At the HSE06 level, Hg$_{2}$ZnSeTe$_{2}$ (Imm2) (-2.4% uniaxial strain along [100]) shows a computed bandgap energy of 0.25 eV.

At the r2SCAN level, W$_{3}$Nb intermetallic (Pm$\bar{3}$n) shows a V/N of 16.7 Å³/atom.

At the r2SCAN level, Mg$_{6}$SeTe$_{5}$ (R3) shows an effective mass of electrons of 0.21 m0.

At the r2SCAN level, MgRuSi$_{2}$O$_{6}$ (C2/m) shows a v$_{t}$ (polycrystal) of 3.163 km/s and a Debye temperature from elastic wave velocities of 480.9 K.